Within G0W0@r²SCAN (with r²SCAN's spin-orbit coupling added), CdSiF6 (R-3) is found to have a calculated smallest direct gap from G0W0 with spin-orbit coupling of 10.27 eV and a calculated G0W0+SOC direct–fundamental gap difference of 0.30 eV.

GaAlSb2 (I-42d) was studied in G0W0@r²SCAN (with r²SCAN's spin-orbit coupling added), where its calculated smallest direct gap from G0W0 with spin-orbit coupling equals 1.36 eV and its calculated G0W0+SOC direct–fundamental gap difference equals 0.06 eV.

InGaAsP (R3m) was studied in G0W0@r²SCAN (with r²SCAN's spin-orbit coupling added), where its calculated smallest direct gap from G0W0 with spin-orbit coupling equals 0.68 eV and its calculated G0W0+SOC direct–fundamental gap difference equals 0.00 eV.

ScTaO4 (Cmmm) was studied in G0W0@r²SCAN (with r²SCAN's spin-orbit coupling added), where its calculated smallest direct gap from G0W0 with spin-orbit coupling equals 4.58 eV and its calculated G0W0+SOC direct–fundamental gap difference equals 0.00 eV.

potassium bismuth oxide (K3BiO4) (P-1) was studied in G0W0@r²SCAN (with r²SCAN's spin-orbit coupling added), where its calculated smallest direct gap from G0W0 with spin-orbit coupling equals 3.79 eV and its calculated G0W0+SOC direct–fundamental gap difference equals 0.03 eV.

chalcopyrite AgAlS2 (I-42d) was studied in G0W0@r²SCAN (with r²SCAN's spin-orbit coupling added), where its calculated smallest direct gap from G0W0 with spin-orbit coupling equals 3.43 eV and its calculated G0W0+SOC direct–fundamental gap difference equals 0.00 eV.

Ag2HgSiTe3Se (Cm) was studied in G0W0@r²SCAN (with r²SCAN's spin-orbit coupling added), where its calculated smallest direct gap from G0W0 with spin-orbit coupling equals 0.91 eV and its calculated G0W0+SOC direct–fundamental gap difference equals 0.00 eV.

arsenopyrite iron sulfarsenide was studied in G0W0@r²SCAN (with r²SCAN's spin-orbit coupling added), where its calculated smallest direct gap from G0W0 with spin-orbit coupling equals 1.01 eV and its calculated G0W0+SOC direct–fundamental gap difference equals 0.12 eV.

HfZrS6 (Pm) was studied in G0W0@r²SCAN (with r²SCAN's spin-orbit coupling added), where its calculated smallest direct gap from G0W0 with spin-orbit coupling equals 2.34 eV and its calculated G0W0+SOC direct–fundamental gap difference equals 0.09 eV.

RuAsS (P21) was studied in G0W0@r²SCAN (with r²SCAN's spin-orbit coupling added), where its calculated smallest direct gap from G0W0 with spin-orbit coupling equals 0.69 eV and its calculated G0W0+SOC direct–fundamental gap difference equals 0.10 eV.

Within G0W0@r²SCAN (with r²SCAN's spin-orbit coupling added), olivine-type Mg2SiSe4 is found to have a calculated smallest direct gap from G0W0 with spin-orbit coupling of 3.86 eV and a calculated G0W0+SOC direct–fundamental gap difference of 0.00 eV.

aluminate sodalite Ca4Al6O12S was studied in G0W0@r²SCAN, where its calculated smallest direct gap from G0W0 with spin-orbit coupling equals 6.28 eV and its calculated G0W0+SOC direct–fundamental gap difference equals 0.00 eV.